DFT results

Calculations on Zr_Hf in HfCuSn [#129] (1 of 8 replaced) with PET-OMat-S (machine-learned potential) yield a substitution energy E_sub of -0.43 eV.

With GGA-PBEsol, we obtain for neutral V_Al (site 4 of 4) in ordered Ga0.375Al0.625As [#8] (supercell of 32 atoms) (remark: doubtful) a total spin magnetic moment of the cell of 0.172 μB and a largest local spin magnetic moment μ_spin of 0.017 μB.

Calculations on Ag_V in CV2 [#164] (1 of 18 replaced) with r2SCAN+SOC (remark: doubtful: it includes the strain energy of another functional's geometry) yield a substitution energy E_sub of 3.68 eV.

Calculations on the (110) surface of FeW3 [Fm-3m] (6.5 Å film) with rVV10 yield an E_vac − E_F of 5.05 eV.

With optB88-vdW, we obtain for a neutral Au vacancy in Mg4Sc5Au [P4/mmm] (40-atom cell) a near-Fermi-level density of states (DOS, window half-width ≈ 0.4 eV) of 1.126 states/eV per atom.

With GGA-PBEsol, we obtain for S_O in Ru4Cu3O12 [#204] (1 of 24 replaced) a substitution energy E_sub of 2.48 eV.

With PET-OMat-S (machine-learned potential), we obtain for Sn_Ta (site 2 of 2) in 4Hb-tantalum(IV) sulfide [#194] (1 of 12 replaced) (remark: doubtful: it includes the strain energy of another functional's geometry) a substitution energy E_sub of 3.89 eV.

With GGA-PBEsol, we obtain for Hf2Zr2NbN5 [#44] a lowest zone-center optical phonon frequency (negative if imaginary) of 118.7 cm⁻¹.

Calculations on CeFeSi [#129] with SCAN yield a near-Fermi-level density of states (DOS, window half-width ≈ 0.4 eV) of 1.173 states/eV per atom, a spin polarization near the Fermi level of 49.16 % and a largest local spin magnetic moment μ_spin of 0.546 μB.

Calculations on a two-dimensional crystal of VTe5 [#63] (1-layer) with PBEsol+DMFT yield a long-time d-shell moment in the paramagnet (maximum over sites) of 1.457 μB and a maximum short-time (τ = 0) d-shell moment of 2.168 μB.

With PBEsol+DMFT, we obtain for Ti6WCo5 [#71] a long-time d-shell moment in the paramagnet (maximum over sites) of 0.375 μB, a maximum short-time (τ = 0) d-shell moment of 1.613 μB and a QP mass enhancement of 1.503.

With r²SCAN, we obtain for Ti_Co in B2 cobalt aluminide (1 of 16 replaced) (remark: doubtful) a near-Fermi-level density of states (DOS, window half-width ≈ 0.4 eV) of 0.392 states/eV per atom, a spin polarization near the Fermi level of 43.60 %, a total spin magnetic moment of the cell of 4.571 μB and a largest local spin magnetic moment μ_spin of 0.821 μB.

With r²SCAN, we obtain for Sc substituting for Y in YGaAl6N8 [P-42m] (1 in 4) a substitution energy E_sub of -1.29 eV.

Calculations on a neutral Al-on-As antisite (next to 2 Al and 2 In) in In4AlP2As3 [P1] (30-atom cell) with HSE yield a calculated E_gap (HOMO-LUMO) of 0.000 eV.

Calculations on V2RhPd2 [I4/mmm] with GGA-PBEsol (remark: without LO-TO splitting) yield a maximum zone-center phonon frequency (no LO-TO splitting) of 295 cm⁻¹.

Calculations on a neutral H interstitial in Pb3SnSe4 [I4/mmm] (32-atom cell, from the pure elements) with MACE-MPA-0 (machine-learned potential) yield a formation enthalpy of 0.76 eV.

With r²SCAN, we obtain for half-Heusler YbPtBi an a of 6.709 Å. Experiment gives it a = 6.591 Å (half-Heusler, single crystal).

With MS2, we obtain for SiGeO4 [C2] a calculated band gap of 4.67 eV.

Calculations on SrAgTeF (1 0 0) [#129] (d_slab = 4.3 Å) with r²SCAN yield a calculated band gap of 1.21 eV.

Calculations on Sc3GaO6 [#148] with M05 yield a calculated widest gap in the density of states around E_F of 7.157 eV and a calculated E_gap (HOMO-LUMO) of 7.157 eV.

With r2SCAN+D4, we obtain for neutral V_Cs in ordered Cs0.5K1.5CuP [#6] (supercell of 32 atoms) a total spin magnetic moment of the cell of 1 μB and a largest local spin magnetic moment μ_spin of 0.050 μB.

Calculations on Hf6Re2WPt3 [#65] with PET-OMat-S (machine-learned potential) yield a heat of formation of -0.70 eV/atom.

Calculations on neutral V_Cs in Cs2TlCl5 [#107] (32-atom supercell, referenced to the pure elements) with HSE (remark: doubtful: it includes the strain energy of another functional's geometry) yield a formation enthalpy of 6.00 eV.

With HSE, we obtain for Te_Br (next to 2 Lu) in a sheet of LuScS2Br2 (1 of 12 replaced) (remark: doubtful) an electron affinity of 5.39 eV.

With optB88-vdW, we obtain for Ge_Sb (site 2 of 3) in ordered AlAs0.5Sb0.5 [#8] (1 of 8 replaced) a near-Fermi-level density of states (DOS, window half-width ≈ 0.4 eV) of 0.322 states/eV per atom.

With r²SCAN, we obtain for the (110) surface of Sc4ZrAg5 [P4/mmm] (9.5 Å film) a near-Fermi-level density of states (DOS, window half-width ≈ 0.2 eV) of 0.965 states/eV per atom.

With MACE-MPA-0 (machine-learned potential), we obtain for Mn_Pd in Pd2NiTe4 [#12] (1 of 8 replaced) a substitution energy E_sub of 0.33 eV.

Calculations on a (11-20) surface slab of ordered ZrZnGa0.5Al0.5 (t ≈ 8 Å, outermost Al atoms replaced with Sn) with GGA-PBEsol yield a calculated band gap of 0.00 eV.

Calculations on WCrB [#62] with MACE-MPA-0 (machine-learned potential) yield a heat of formation of -0.36 eV/atom.

With SOGGA, we obtain for Br substituting for S in zinc-blende BeS [F-43m] (6.25% Br) a calculated widest gap in the density of states around E_F of 2.398 eV and a calculated E_gap (HOMO-LUMO) of 0.000 eV. In experiments on undoped BeS (F-43m), the band gap is 5.5 eV.

Calculations on neutral V_Ge (site 3 of 4) in Y3Mn2Ge7 [#10] (24-atom supercell, referenced to the pure elements) with GGA-PBEsol yield a formation enthalpy of 2.07 eV.

Calculations on Sb_Hf in Hf2TiSe4Te2 [#12] (1 of 6 replaced) with r²SCAN (remark: doubtful: it includes the strain energy of another functional's geometry) yield a substitution energy E_sub of 3.74 eV.